DFT results

| formula | system | theory | remark | result |
|---|---|---|---|---|
| low-density non-crystalline InGaZnO4 (mass density 4.75 g/cm³) | O atom (neighbours Ga at 1.76 Å (which has 4 O), Zn at 1.96 Å (3 O), Zn at 1.97 Å (3 O); 2.61 Å from the defect) at an O vacancy holding two H (charge 0; as two H on metals; the missing O was bonded to 1 In and 3 Zn; nearest metals Zn at 1.9 Å, In at 2.0 Å, Zn at 2.1 Å, Zn at 2.9 Å and Zn at 3.1 Å) | r2SCAN meta-GGA | such values missed their lab check; a learned potential made the glass | ¹⁷O quadrupole coupling constant (C_Q) -3.50 MHz; EFG tensor asymmetry 0.53 |
| interstitial O in amorphous In-Ga-Zn oxide (In:Ga:Zn = 4:1:1) | at a site where it rests at charge 0 as a peroxide ion, with O bonded to In at 2.22 Å, In at 2.30 Å, In at 2.30 Å, and O bonded to In at 2.16 Å, In at 2.17 Å | HSE06 hybrid DFT | a learned potential made the glass; not checked against measurements, and a related check on crystals missed; one site in one model; includes a lasting rearrangement of the glass | transition level (0/2-) above E_v 1.54 eV |
| amorphous In-Ga-Zn-O (In:Ga:Zn = 3:2:1) | O atom (bonded to 1 In, 1 Ga and 1 Zn at 1.82 to 2.13 Å), sample 2, generated by quenching, no defect introduced | HSE06 on r2SCAN geometries | such values missed their lab check; a learned potential made the glass | ¹⁷O quadrupole coupling constant (C_Q) 5.43 MHz |
| Si(111), with one H on each top Si atom, then modified (H replaced by Cl: 2.6 per nm²) | recoil ejection of SiCl from the surface, kick along the outward normal to the group SiCl as a whole, which has 3 Si-Si bonds to the surface and whose Si lies 2.08 Å below the highest atom, 1.15 nm² cell at 0 K, one trajectory after a recoil of 9.603 eV | r2SCAN molecular dynamics | - | PE gain (t = 124.17 fs) 7.09 eV |
| (2×1) Si0.5Ge0.5(100) with one hydrogen atom chemisorbed on each atom of the surface dimers | etch step (*Ge)2(*SiH)GeH + NF2(g) → (*Ge)2(*SiH)Ge• + NHF2(g) (NF2• taking H), 1.22 nm² supercell | r2SCAN+rVV10 | its k-points omit Γ, so the gap may be too wide; one random arrangement of the alloy | vacuum-aligned HOMO level of the starting slab -5.06 eV; LUMO level of the slab before the etch step (E_vac = 0) -3.38 eV; slab HOMO energy vs. vacuum after reaction, with any gas-phase product removed -4.98 eV |
| aqueous cleavage of the Hf-O bond of Hf(OH)3-OAl(OH)2(H2O) (a cluster model of doped or mixed HfO2) by OH⁻ | 3 additional explicit water molecules, 1 M etchant, hydrolysis | B3LYP-D4/C-PCM | this method missed its lab check; the metal has fewer neighbors than in many solids, so may react far more easily than its film; the metal may hold too few waters; ωB97M-V's barriers on metals are below measured ones; forms with a further bridge, which can be much lower, were left out | Gibbs free energy at 25 °C of the upper point relative to the lower point (points taken from the ωB97M-V barrier) 33.7 kJ/mol |
| splitting of surface-bound BHOCH(CH2N(CH3)2)(CH3) into surface-bound BOCH(CH2N(CH3)2)(CH3) and one hydrogen adatom on the (111) face of nickel | - | rev-vdW-DF2 | - | r(B···H) of the scissile bond in the transition structure 1.88 Å; ν‡ (magnitude of the imaginary frequency, fixed slab) 550 cm^-1; net Bader charge on the adsorbate in the activated complex 0.06 e; ZPVE correction to the forward barrier height -0.07 eV |
| methylated a-SiO2 slab modeling SiOCH, bearing 2.8 Si-CH3 groups and 1.4 OH groups per nm² | reaction O-H* + AlEt3 → O-AlEt2* + C2H6 (AlEt3 = triethylaluminium), supercell area 1.45 nm², p_gas = 10 Pa | transition-state theory on optB88-vdW//r2SCAN+rVV10 | r2SCAN+rVV10 missed its lab check on sticking probabilities; one patch of a glass that a learned potential made; the slab may have a lower form | Arrhenius activation energy of the reaction from the adsorbed state at 250 °C 0.22 eV; log10 of the rate constant from the adsorbed state in s⁻¹ at 250 °C 11.1; log10 k_r (reverse reaction, k_r in s⁻¹) at 250 °C -4.6; log10 of the reaction probability per surface collision at 250 °C 0.0 |
| bare W(110) | reaction [C5H14NSi]* + HfI4 → I* + [C5H14NSi]HfI3* at a full inhibitor layer of (dimethylamino)trimethylsilane (bound by SiMe3(NMe2) → SiC5H14N* + ½ H2; 2.0 per nm²), 1.48 nm² cell | rev-vdW-DF2//r2SCAN+rVV10 | not checked against measurements; the top may be a constrained point on the way into the layer | ΔE‡ relative to the separated reactants 0.78 eV; E_TS − E_IS, with the adsorbed state as initial state (IS) 1.19 eV |
| polar orthorhombic (Pca21) ZrO2 with Te on 6.25% of the cation sites | zero stress, one Zr30Te2O64 special quasirandom structure (SQS) | r2SCAN meta-GGA | not checked against measurements | mean high-frequency relative permittivity 5.15 |
| reaction Rh(acac)2* → Rh(acac)* + acac* on Si-terminated MnP-type RhSi(011) (axes b < a < c) | acac: acetylacetonate | rev-vdW-DF2 | this method puts whole depositions too far uphill | surface reaction energy ΔE, each adsorbate in its own cell -0.90 eV |
| bare (111)-oriented copper surface | surface Cu atom (bonded to 9 Cu, and to C of the adsorbate; 0.1 Å above the adsorbate-free surface's top heavy atom; one of 6 alike) beside reacted InMe3 (split into CH3In (on Cu) and 2 × CH3 (on Cu)), adsorbate coverage of 1.14 per nm² | PBEsol ΔSCF on r2SCAN+rVV10 geometries | its lab check passed, but had no case like this; other products may be lower | Cu 2p3/2 binding energy (referenced to the Fermi level, calibrated to one measured line) 932.64 eV; Cu 2p3/2 binding energy shift relative to the substrate peak -0.17 eV |
| the reaction Mo(CH3C(CH2)(CH3)N)((CH3)3CN)* → Mo((CH3)3CN)* + CH3C(CH2)(CH3)N* on Mo/N-terminated β-Mo2N(001) | - | RPBE//rev-vdW-DF2 | this method puts whole depositions too far uphill; the program warned about an electronic state | surface reaction energy ΔE, each adsorbate in its own cell 1.27 eV |
| amorphous Si2N2O with NH2, OH and NH surface densities of 1.7, 3.4 and 3.4 nm⁻², respectively | etch step (*NH)2(*O)SiF + HF(g) → (*NH)2SiF2 + *OH (HF breaking the Si-O back bond), before its 1.64 Å bond breaks, the reacting Si has bonded neighbors F at 1.59 Å, O at 1.64 Å and N at 1.69 and 1.71 Å, simulation cell area 1.18 nm² | r2SCAN+rVV10 | not checked against measurements; its edge-sharing tetrahedra may be unusually reactive; one patch of a glass that a learned potential made; one site of one small amorphous model; the surface is metastable, as it has a lower form | reaction energy ΔE_r (product relative to isolated reactants) -0.76 eV |
| amorphous In-Ga-Zn oxide (In:Ga:Zn = 2:3:1) | O atom (bonded to 1 In, 1 Ga and 1 Zn at 1.80 to 2.16 Å), defect-free, quenched sample 1 | r2SCAN meta-GGA | such values missed their lab check; a learned potential made the glass | ¹⁷O quadrupole coupling constant (C_Q) 4.19 MHz; EFG tensor asymmetry 0.89 |
| a-HfO2 (6.7 OH/nm²) | reaction [C4H9S]* + Hf(MeCp)2Me2 → Me* + [C4H9S]Hf(MeCp)2Me (Hf(MeCp)2Me2 = dimethylbis(methylcyclopentadienyl)hafnium) at a full inhibitor layer of butanethiol (bound by BuSH + OH* → C4H9S* + H2O; 3.3 per nm²), supercell area 1.19 nm², p_gas = 10 Pa | transition-state theory on optB88-vdW//r2SCAN+rVV10 | not checked against measurements; an unconfirmed saddle; one patch of a glass that a learned potential made; with estimated vibrations | Arrhenius activation energy of the reaction from the adsorbed state at 250 °C 1.47 eV; log10 of the rate constant from the adsorbed state in s⁻¹ at 250 °C -3.2; log10 of the reaction probability per surface collision at 250 °C -12.2 |
| gas-phase dissociative ionization e⁻ + Mn(MeCp)(CO)3 → Mn(CO)3⁺ + MeCp + 2 e⁻ | - | B2GP-PLYP-D3(BJ)//ωB97X-D3(BJ) | this method's mean absolute error is over its lab check's limit; the double hybrid and the other functionals disagree | minimum energy thermochemically required for the reaction at 0 K 12.90 eV |
| solid Ti(C11H19O4)2(NEt2)2 (C11H19O4 has SMILES CC(C)(C)OC(=O)C=C([O-])OC(C)(C)C) | molecular solid, space group P-1, 4 f.u. per primitive cell, ordered approximation to the disordered crystal | rev-vdW-DF2 | - | ρ 1.167 g/cm³ |
| second transition state of In-O bond rupture in the wet etching of In2O3 by aqueous H2PO4⁻ (cluster model In(OH)2(H2O)-OIn(OH)2(H2O)) | 3 further explicit waters, etchant at 1 mol/L, a path on which the metal first binds the new group; at this point: In-O forms and H transfer | ωB97M-V/SMD//B3LYP-D4 | - | In(central)–O(leaving) Wiberg index 0.35; net atomic charge of the indium centre from intrinsic atomic orbitals 1.53 e; IAO partial charge of the leaving oxygen atom -0.91 e; WBI of the forming In–O bond 0.23 |
| amorphous In-Ga-Zn-O (In:Ga:Zn = 1:3:2) | Ga atom (neighbours O at 1.85, 1.88 and 1.89 Å; H at 1.58 Å; nearest metal Zn at 2.91 Å; 1.58 Å from the defect) at interstitial H (charge -1; as H on metal; nearest metals Ga at 1.6 Å, Ga at 2.5 Å, Zn at 2.8 Å, Zn at 2.9 Å and Zn at 3.4 Å) | r2SCAN meta-GGA | such values missed their lab check; a learned potential made the glass; usually not the lowest form at this charge; includes a lasting rearrangement of the glass | NQCC C_Q for Ga-71 -16.5 MHz; EFG tensor asymmetry 0.88 |
| AlF(NH2)2 → Al(NH2)2 + F (gas phase) | - | r2SCAN-D4//ωB97X-D3(BJ) | not checked against measurements | bond dissociation energy at 0 K 6.73 eV |
| amorphous In-Ga-Zn oxide (In:Ga:Zn = 3:1:1) | O atom (bonded to 1 In, 1 Ga and 1 Zn; 2.86 Å from the defect) at an O vacancy holding one H (charge -1; as H on metal; the missing O was bonded to 3 In; nearest metals In at 1.8 Å, In at 2.0 Å, In at 2.5 Å, Zn at 2.6 Å and In at 3.6 Å) | LAK on r2SCAN geometries | such values missed their lab check; a learned potential made the glass; metals trap two of the electrons, and in HSE06 such forms are almost never as stable as charge +1 | ¹⁷O quadrupole coupling constant (C_Q) 4.53 MHz |
| alpha-germanium | Cr in an interstitial position, Δμ_i = 0 for all elements, relative to the elemental phases | r2SCAN with HSE06 band edges | an unsure finite-size correction; a lower state may be missing; not checked against measurements | formation energy with the Fermi level at midgap 2.14 eV; lowest-formation-energy charge state at midgap 1 e |
| Y,Ta-codoped polar orthorhombic HfO2 (Pca2₁) with 12.5% Y and 12.5% Ta on the cation sites | zero stress, one Hf24Y4Ta4O64 special quasirandom structure (SQS) | r2SCAN meta-GGA | not checked against measurements | calculated electronic band gap (counting any defect levels) 4.12 eV |